formula	system	theory	remark	result
V_O–OH complex near the Si4O5N2/Si(001) interface	d_int = 0.3 Å (in a-Si4O5N2, from interface #1)	HISS	one site in one model; a lower structure may be missing; its depth differs with its charge; not checked against measurements	binding energy (positive if bound) relative to a free OH radical (charge 0 before and after) 3.58 eV; binding energy (positive if bound) relative to a free OH radical (Fermi level at mid-gap of Si) 3.58 eV; binding energy (positive if bound) relative to a free OH radical (Fermi level at the CBM of Si) 3.75 eV
As dangling bond (backed by three Ga) with added OH near the interface of HfO2 on GaAs(110)	interface 2: lower (110) face of GaAs abutting HfO2, 1.1 Å into GaAs	HSE06	one site in one model; the site was built around H, so may be tight; a lower structure may be missing; the passivant also bonds to other atoms; its depth differs with its charge; not checked against measurements	binding energy (positive if bound) relative to a free OH radical (charge 0 before and after) 3.04 eV
Ge_3≡Ge• plus OH near the Ge(001) interface with Al2O3	distance from interface 1 0.3 Å, within Ge, upper (001) face adjoining Al2O3	HSE06	one site in one model; includes a wider rearrangement of the stack; the site was built around H, so may be tight; a lower structure may be missing; the passivant also bonds to other atoms; not checked against measurements	binding energy (positive if bound) relative to a free OH radical (Fermi level at the VBM of Ge) 2.31 eV; binding energy (positive if bound) relative to a free OH radical (Fermi level at mid-gap of Ge) 2.64 eV; binding energy (positive if bound) relative to a free OH radical (Fermi level at the CBM of Ge) 2.98 eV
SiO2/Si(110)	Si dangling bond (backed by three Si, a centre of the Pb family) with added OH near the interface, depth in Si = 0.8 Å, relative to interface 2	HISS	one site in one model; the site was built around H, so may be tight; a lower structure may be missing; not checked against measurements	binding energy (positive if bound) relative to a free OH radical (charge 0 before and after) 4.39 eV; binding energy (positive if bound) relative to a free OH radical (Fermi level at the VBM of Si) 4.15 eV; binding energy (positive if bound) relative to a free OH radical (Fermi level at mid-gap of Si) 4.39 eV; binding energy (positive if bound) relative to a free OH radical (Fermi level at the CBM of Si) 4.39 eV